DFT-LDA predicts that wurtzite GaN alloyed with Be and Hf at 16.7% and 16.7% of the cation sites, respectively (stress-free, one quasi-random Ga32Be8Hf8N48 cell, uniform polarization reversal through the layered hexagonal structure) (remark: not checked against measurements) has a ferroelectric switching energy barrier of 289.7 meV per formula unit, an E_reversed − E_initial (dopants fixed in place) of -0.6 meV per formula unit and a ½ΔP on switching, c-axis component of 127.0 μC cm⁻².
DFT-LDA predicts that wurtzite AlN with Sr on 8.33% of the cation sites and Sn on 8.33% of the cation sites (stress-free, one quasi-random Al40Sr4Sn4N48 cell, uniform polarization reversal through the layered hexagonal structure) (remark: not checked against measurements) has a ferroelectric switching energy barrier of 265.7 meV per formula unit, an E_reversed − E_initial (dopants fixed in place) of 11.0 meV per formula unit and a ½ΔP on switching, c-axis component of 127.9 μC cm⁻².
DFT-LDA predicts that Hf₀.₅Zr₀.₅O₂ in the polar orthorhombic (Pca2₁) phase with anion-site N (3.12%) and compensating vacancies on 1.56% of the O sites ((111) film at -2% biaxial strain, one quasi-random Hf16Zr16O61N2 cell, uniform polarization reversal through the tetragonal structure) (remark: not checked against measurements; the tetragonal structure is distorted) has a ferroelectric switching energy barrier of 43.3 meV per formula unit, an E_reversed − E_initial (dopants fixed in place) of 26.5 meV per formula unit and a ½ΔP on switching, c-axis component of 54.1 μC cm⁻².
r2SCAN+rVV10 gives polar o-Hf₀.₅Zr₀.₅O₂ with 3.12% of the cations replaced by Zn and 1.56% of the O sites left vacant as compensation ((001) film at -2% biaxial strain, one quasi-random Zr16Hf15ZnO63 cell, uniform polarization reversal with oxygen crossing the cation planes, through Pbcm) (remark: not checked against measurements) a ferroelectric switching energy barrier of 126.7 meV per formula unit, an E_reversed − E_initial (dopants fixed in place) of 1.0 meV per formula unit and a ½ΔP on switching, c-axis component of 64.7 μC cm⁻².
r2SCAN+rVV10 predicts that wurtzite AlN with 33.3% Y on the cation sublattice ((0001) film at +3% biaxial strain, one quasi-random Al32Y16N48 cell, lowest unconstrained path found for polarization reversal in 48 formula units) (remark: not checked against measurements) has a ferroelectric switching energy barrier of 30.5 meV per formula unit.
GGA-PBEsol gives ZrO₂ in the polar orthorhombic (Pca2₁) phase with anion-site N (3.12%) and compensating vacancies on 1.56% of the O sites ((111) film at 0% biaxial strain, Zr32O61N2 cell, uniform polarization reversal with the polar and spacer layers swapping roles) (remark: not checked against measurements) a ferroelectric switching energy barrier of 50.9 meV per formula unit, an E_reversed − E_initial (dopants fixed in place) of 34.7 meV per formula unit and a ½ΔP on switching, c-axis component of 51.4 μC cm⁻².
HSE06 on r2SCAN+rVV10 geometries gives wurtzite ZnO alloyed with Li and B at 8.33% and 8.33% of the cation sites, respectively (stress-free, one quasi-random Zn40Li4B4O48 cell, uniform polarization reversal through the layered hexagonal structure) (remark: not checked against measurements) a ferroelectric switching energy barrier of 170.7 meV per formula unit.
r2SCAN+rVV10 gives polar orthorhombic (Pca21) Hf0.5Zr0.5O2 with La on 3.12% of the cation sites and F on 1.56% of the anion sites (stress-free, one quasi-random Zr16Hf15LaO63F cell, uniform polarization reversal with oxygen crossing the cation planes, through Pbcm) (remark: not checked against measurements) a ferroelectric switching energy barrier of 142.0 meV per formula unit, an E_reversed − E_initial (dopants fixed in place) of 0.5 meV per formula unit and a ½ΔP on switching, c-axis component of 66.4 μC cm⁻².
r²SCAN gives Si,C-codoped wurtzite Al₀.₆₇Sc₀.₃₃N with 4.17% of the cation sites occupied by Si and 4.17% of the anion sites by C (stress-free, one quasi-random Al30Sc16Si2C2N46 cell, uniform polarization reversal through the layered hexagonal structure) (remark: not checked against measurements) a ferroelectric switching energy barrier of 122.5 meV per formula unit, an E_reversed − E_initial (dopants fixed in place) of 17.1 meV per formula unit and a ½ΔP on switching, c-axis component of 109.7 μC cm⁻².
GGA-PBEsol predicts that w-AlN with 6.25% Si and 2.08% compensating vacancies on the cation sublattice ((0001) film at -1% biaxial strain, one quasi-random Al44Si3N48 cell, lowest unconstrained path found for polarization reversal in 48 formula units) (remark: not checked against measurements) has a ferroelectric switching energy barrier of 71.0 meV per formula unit.
r²SCAN gives polar orthorhombic (Pca21) Hf0.5Zr0.5O2 with Sr on 3.12% of the cation sites and compensating vacancies on 1.56% of the O sites ((111) film at 0% biaxial strain, one quasi-random Zr16Hf15SrO63 cell, uniform polarization reversal with oxygen crossing the cation planes, through Pbcm) (remark: not checked against measurements) a ferroelectric switching energy barrier of 158.1 meV per formula unit, an E_reversed − E_initial (dopants fixed in place) of 0.8 meV per formula unit and a ½ΔP on switching, c-axis component of 66.4 μC cm⁻².
GGA-PBEsol predicts that w-AlN with 6.25% Zr and 2.08% compensating vacancies on the cation sublattice ((0001) film at +1% biaxial strain, one quasi-random Al44Zr3N48 cell, lowest unconstrained path found for polarization reversal in 48 formula units) (remark: not checked against measurements) has a ferroelectric switching energy barrier of 72.7 meV per formula unit.
HSE06 on r2SCAN+rVV10 geometries predicts that Y/V co-substituted Pca2₁ ZrO₂ (Y on 6.25% of cation sites, V on 6.25% of cation sites) (stress-free, one quasi-random Zr28Y2V2O64 cell, uniform polarization reversal with oxygen crossing the cation planes, through Pbcm) (remark: not checked against measurements) has a ferroelectric switching energy barrier of 150.6 meV per formula unit.
DFT-LDA gives polar orthorhombic (Pca21) Hf0.5Zr0.5O2 with Ti on 12.5% of the cation sites ((111) film at -2% biaxial strain, one quasi-random Hf14Zr14Ti4O64 cell, uniform polarization reversal through the tetragonal structure) (remark: not checked against measurements; the tetragonal structure is distorted) a ferroelectric switching energy barrier of 50.5 meV per formula unit, an E_reversed − E_initial (dopants fixed in place) of -1.0 meV per formula unit and a ½ΔP on switching, c-axis component of 62.6 μC cm⁻².
HSE06 on r2SCAN+rVV10 geometries gives polar orthorhombic (Pca21) ZrO2 with La on 6.25% of the cation sites and compensating vacancies on 1.56% of the O sites ((111) film at -3% biaxial strain, one quasi-random Zr30La2O63 cell, uniform polarization reversal with the polar and spacer layers swapping roles) (remark: not checked against measurements) a ferroelectric switching energy barrier of 38.7 meV per formula unit.
HSE06 on r2SCAN+rVV10 geometries gives polar orthorhombic (Pca21) ZrO2 with Ga on 6.25% of the cation sites and compensating vacancies on 1.56% of the O sites ((001) film at +1% biaxial strain, one quasi-random Zr30Ga2O63 cell, uniform polarization reversal with oxygen crossing the cation planes, through Pbcm) (remark: not checked against measurements) a ferroelectric switching energy barrier of 175.9 meV per formula unit.